rhombohedral AgAu4Zn10 [R-3m, rhombohedral] was studied in r²SCAN, where its ε″ (interband, 0.5 eV) equals 48, its ε″ (interband, 0.75 eV) equals 27, its ε″ (interband, 1 eV) equals 25, its ε″ (interband, 1.25 eV) equals 15, its ε″ (interband, 1.5 eV) equals 8.5 and its ε″ (interband, 2 eV) equals 6.2.
monoclinic Y3Au4Zn7 [C2/m, monoclinic] was studied in r²SCAN, where its ε″ (interband, 0.5 eV) equals 103, its ε″ (interband, 0.75 eV) equals 61, its ε″ (interband, 1 eV) equals 43, its ε″ (interband, 1.25 eV) equals 34, its ε″ (interband, 1.5 eV) equals 29 and its ε″ (interband, 2 eV) equals 16.
Within r²SCAN, tetragonal Nb4Ru5Ir4 [I4/m, tetragonal] is found to have an ε″ (interband, 0.5 eV) of 119, an ε″ (interband, 0.75 eV) of 81, an ε″ (interband, 1 eV) of 68, an ε″ (interband, 1.25 eV) of 54, an ε″ (interband, 1.5 eV) of 50 and an ε″ (interband, 2 eV) of 39.
tetragonal Rh5SnP [P4/mmm, tetragonal] was studied in r²SCAN, where its ε″ (interband, 0.5 eV) equals 86, its ε″ (interband, 0.75 eV) equals 73, its ε″ (interband, 1 eV) equals 47, its ε″ (interband, 1.25 eV) equals 31, its ε″ (interband, 1.5 eV) equals 24 and its ε″ (interband, 2 eV) equals 23.
tetragonal La2PdAl4Ge2 [I4/mmm, tetragonal] was studied in r²SCAN, where its ε″ (interband, 0.5 eV) equals 15, its ε″ (interband, 0.75 eV) equals 17, its ε″ (interband, 1 eV) equals 20, its ε″ (interband, 1.25 eV) equals 23, its ε″ (interband, 1.5 eV) equals 23 and its ε″ (interband, 2 eV) equals 14.
PdAuS2 [R-3m] was studied in r²SCAN, where its ε″ (interband, 3 eV) equals 11 and its ε″ (interband, 5 eV) equals 5.8.
rhombohedral ordered Hf0.75Ti0.25Al2 [R3m, rhombohedral] was studied in r²SCAN, where its ε″ (interband, 3 eV) equals 16 and its ε″ (interband, 5 eV) equals 11.
orthorhombic HfTaCo [Fmmm, orthorhombic] was studied in r²SCAN, where its ε″ (interband, 0.5 eV) equals 101, its ε″ (interband, 0.75 eV) equals 66, its ε″ (interband, 1 eV) equals 53, its ε″ (interband, 1.25 eV) equals 41, its ε″ (interband, 1.5 eV) equals 36 and its ε″ (interband, 2 eV) equals 25.
Within r²SCAN, Mg4Pd2InGa [P-6m2] is found to have an ε″ (interband, 3 eV) of 15 and an ε″ (interband, 5 eV) of 4.0.
Within r²SCAN, La3Pd2Al9 [Immm] is found to have an ε″ (interband, 0.5 eV) of 46, an ε″ (interband, 0.75 eV) of 38, an ε″ (interband, 1 eV) of 37, an ε″ (interband, 1.25 eV) of 35, an ε″ (interband, 1.5 eV) of 30 and an ε″ (interband, 2 eV) of 29.
Within r²SCAN, tetragonal Ca2ScNi3As4 [P-4m2, tetragonal] is found to have an ε″ (interband, 3 eV) of 11 and an ε″ (interband, 5 eV) of 8.2.
rhombohedral Sc4IrPd2Zn [R-3m, rhombohedral] was studied in r²SCAN, where its ε″ (interband, 0.5 eV) equals 92, its ε″ (interband, 0.75 eV) equals 47, its ε″ (interband, 1 eV) equals 22, its ε″ (interband, 1.25 eV) equals 14, its ε″ (interband, 1.5 eV) equals 9.7 and its ε″ (interband, 2 eV) equals 9.8.